First-principles data

- K2NiF4 (space group I4/mmm), (001) surface, 6.5 Å film: sX-LDA (remark: not the ground state) calculated band gap 7.0 eV
- Ti6NbBi (space group Amm2): PBEsol calculated band gap 0.0 eV